DFT results

orthorhombic platinum silicide | DFT-PBEsol | density of states within about 0.2 eV of the Fermi level 0.232 states/eV per atom
CdSn3O4 (space group Amm2) | DFT-PBE (remark: doubtful: it includes the strain energy of another functional's geometry) | formation energy -1.19 eV per atom
MgMn5O7F (space group R3m) | PBE+U | volume 11.9 Å³ per atom
Hf2ZrSiO8 (space group I-4m2), +1.5% biaxial strain in the (001) plane | hybrid DFT (HSE06) | calculated band gap 6.03 eV
GaMn3 (space group Pm-3n), +1% uniaxial strain parallel to [111] | revPBE (remark: doubtful) | energy relative to the unstrained cell 0.522 meV/atom | uniaxial stress, positive in tension 1.576 GPa
GeHfO4 (space group P-6m2) | LAK | mean electron effective mass 0.65 electron masses
low quartz (silicon dioxide), biaxially strained by +3% in the (0001) plane | Tersoff (force field) | energy relative to the unstrained cell 8.073 meV/atom | mean in-plane stress, positive in tension 3.137 GPa
Zr2BaSrO6 (space group P4/mmm) | r2SCAN+rVV10 (remark: doubtful: it includes the strain energy of another functional's geometry) | energy relative to the Amm2 order 1.723 meV/atom
W3SiC4 (space group P-43m) | PET-OMat-S (machine-learned potential) | lowest optical phonon at the zone centre (negative if imaginary) 107.9 cm⁻¹
NiCo3Si8 (space group R-3m), at p = 5 GPa | GFN1-xTB (tight binding) | volume 13.5 Å³ per atom
Al3Ga2InSb6 (space group Pm) | DFT-PBEsol | hole mass (harmonic mean over directions) 0.097 m_e | shear modulus (Hill average) 27.97 GPa | Young's modulus (Hill average) 70.94 GPa | Poisson's ratio (Hill average) 0.268 | Vickers hardness (empirical estimate) 4.223 GPa
carbon, 2D sheet, under an in-plane biaxial strain of -2.4% | CHGNet 0.3.0 (machine-learned potential) | lowest optical phonon at the zone centre (negative if imaginary) 292.9 cm⁻¹
NiCoGe4 (space group R-3m), +0.5% uniaxial strain parallel to [0001] | DFT (LDA) | volume 14.4 Å³ per atom
AlGa3O6 (space group Cm), biaxially strained by -1% in the (001) plane | DFT (LDA) | mean electron effective mass 0.28 electron masses
Pd2PtTiGe2 (space group P2/m) | DFT (r2SCAN) | density of states within about 0.4 eV of the Fermi level 0.626 states/eV per atom
SnZn3Fe2La2 (space group Cmcm) | DFT-PBE | volume 21.2 Å³ per atom